Computed values

Cr2B (space group I4/mcm), Co substituting for Cr, 1 in 16
functional: r2SCAN meta-GGA
ΔE_sub: 0.22 eV

Fe6NiGaN2 (space group Fm-3m)
functional: HSE06 hybrid DFT
remark: doubtful: the cells may be in different spin or electronic states, so their differences needn't come from the stated change
density of electronic states g(E) within roughly 0.4 eV on either side of the Fermi level: 0.272 states/eV per atom
spin polarization near the Fermi level: -41.09 %
maximum atom-resolved spin moment: 2.621 μ_B

Sb3 Sc1 Se3 Te3 (space group Cm), neutral Se self-interstitial (Se(i)), 30-atom host supercell, chemical potentials taken from the elemental phases
functional: DFT-LDA
remark: doubtful: it includes the strain energy of another functional's geometry
formation enthalpy: 0.93 eV

H4 N2 Sr1 (space group I41/amd), (001) surface, 8.2 Å thick
functional: optPBE-vdW
surface energy γ: 0.46 J m⁻²

orthorhombic BaCu2S2, neutral Ba-site vacancy (V(Ba)), 40-atom host supercell, chemical potentials taken from the elemental phases
functional: HSE06 hybrid DFT
remark: doubtful: it includes the strain energy of another functional's geometry
formation enthalpy: 5.40 eV

Br6 Ge1 Sc1 Tl1 (space group P312), (11-20) surface, 3.5 Å thick
functional: HISS+SOC
ionization potential: 7.43 eV

Ge1 Pd1 S3, In dopant on a Pd site (In(Pd)) in a sheet, substituted fraction x = 1/4
functional: DFT-LDA
remark: doubtful
work function Φ: 5.20 eV

V2AlC MAX phase (space group P63/mmc), Pd substituting for Al, 1 in 8
functional: OFR2
density of electronic states g(E) within roughly 0.4 eV on either side of the Fermi level: 0.603 states/eV per atom

AgHg2InSeS3 (space group Cm)
functional: r2SCAN meta-GGA
average nearest-neighbor distance around S (CN = 4): 2.548 Å
average nearest-neighbor distance around Se (CN = 4): 2.654 Å

As2 B2 Ga1 Sb1 (space group Imm2), (100) surface, 7.1 Å thick
functional: r2SCAN meta-GGA
EA: 4.38 eV

ordered Mo0.5W1.5CrPdN (space group Fmmm)
functional: OFR2
remark: doubtful: it includes the strain energy of another functional's geometry
ΔE_mix vs. P4/mmm Mo2CrPdN and P4/mmm W2CrPdN: -2.100 meV/atom

Mg2YCu9 (space group C2/m)
functional: r2SCAN meta-GGA
density of electronic states g(E) within roughly 0.4 eV on either side of the Fermi level: 0.406 states/eV per atom

Fe1 Pt3 (space group P63/mmc), (10-11) surface, 9.7 Å thick
functional: r2SCAN meta-GGA
work function Φ: 4.91 eV

Al1 C1 O1 Y1 (space group P63mc), (11-20) surface, 5.1 Å thick
functional: DFT (PBEsol)
calculated smallest valence-to-conduction band gap at the same k-point: 0.634 eV

Ca1 Hg1 Sn1 (space group P63mc), (10-10) surface, 8.3 Å thick
functional: r2SCAN meta-GGA
density of electronic states g(E) within roughly 0.2 eV on either side of the Fermi level: 0.565 states/eV per atom

Ca3 In4 Ni4, slab cut parallel to the (001) plane, approximately 8 Å thick, indexed in the ordered unit cell, with Tl on the outermost In sites
functional: r2SCAN meta-GGA
density of electronic states g(E) within roughly 0.2 eV on either side of the Fermi level: 0.688 states/eV per atom

wolframite-type ScTaO4 (space group P2/c), Lu substituting for Ta, 1 in 4
functional: HLE16
net spin magnetic moment per cell: 2.002 μ_B
maximum atom-resolved spin moment: 0.631 μ_B

Ta2VMoC2 (space group P3m1), neutral Mo interstitial, 24-atom cell, from the pure elements
functional: r2SCAN meta-GGA
remark: doubtful
formation enthalpy: 5.88 eV

Fe1 Sc5 Zn4 (space group P4/mmm)
functional: DFT (PBEsol)
bulk modulus B0: 91 GPa

N1 Ti1 Zr1 (space group Pmn21), (100) surface, 4.7 Å thick
functional: DFT-LDA
remark: doubtful: it includes the strain energy of another functional's geometry
surface energy γ: 2.72 J m⁻²

ordered Hf0.5Zr0.5N (space group Pmmn)
functional: r2SCAN meta-GGA
length of lattice vector a: 3.166 Å
b lattice parameter: 5.454 Å
c: 5.485 Å

Ge6SSeTe4 (space group P3m1), Sn substituting for Ge (site 3 of 6), 16.7% Sn
functional: HSE06 hybrid DFT
calculated largest Eg near the Fermi energy: 0.381 eV
calculated HOMO-LUMO gap: 0.381 eV

Al2 Au2 Zn1 (space group Pmmn), (010) surface, 4.3 Å thick
functional: HSE06 hybrid DFT
calculated Eg: 0.00 eV

Mo2 Nb1 Se6 (space group Cm)
functional: r2SCAN+D3(BJ)
average nearest-neighbor distance around Mo (CN = 6): 2.533 Å

Mo4 Se10 Ta1 (space group P1), Sb dopant on a Mo site (Sb(Mo)) (site 3 of 4), substituted fraction x = 1/8
functional: rVV10
ΔE_sub: 3.17 eV

Ge1 Mg1 Ta1, slab cut parallel to the (001) plane, around 14 Å in thickness, indices relative to the ordered structure's axes
functional: optB88-vdW
density of electronic states g(E) within roughly 0.2 eV on either side of the Fermi level: 0.589 states/eV per atom

SnSiO3 (space group R-3)
functional: r2SCAN meta-GGA
length of lattice vector a: 4.699 Å
c: 22.36 Å

V4N3 (space group I4/mmm), (100) surface, 6.1 Å film
functional: HSE06 hybrid DFT
work function Φ: 3.27 eV

FeCoPt2 (space group Cm), (010) surface, 4.0 Å film
functional: DFT (PBEsol)
average nearest-neighbour interatomic distance: 2.431 Å
separation of the film's two opposite outermost atomic planes: 2.659 Å
shortest interatomic distance: 2.235 Å

CoAg4Cu3 (space group P3m1), Pd substituting for Ag (next to 9 Ag and 3 Cu), 6.25% Pd
functional: r2SCAN meta-GGA
density of electronic states g(E) within roughly 0.4 eV on either side of the Fermi level: 0.377 states/eV per atom
spin polarization near the Fermi level: -23.78 %
net spin magnetic moment per cell: 7.565 μ_B
maximum atom-resolved spin moment: 2.007 μ_B

Al1 Fe2 Pd8 (space group C2/m), (001) surface, 11.6 Å thick
functional: MACE-MPA-0 (machine-learned potential)
surface energy γ: 1.71 J m⁻²

Au1 Nb1 Pt1 (space group Cmcm)
functional: DFT (PBEsol)
E_f: -0.47 eV/atom